{"formula": "Fe1 Ga1 Ge1", "sg": "No. 216", "xc": "HISS", "computed VBM–CBM gap [eV]": 0.00}
{"formula": "Ca1 La2 Zn1", "sg": "No. 123", "case": "biaxial ε_∥ = +0.8%, (100) plane", "xc": "HSE06 hybrid DFT", "computed VBM–CBM gap [eV]": 0.00}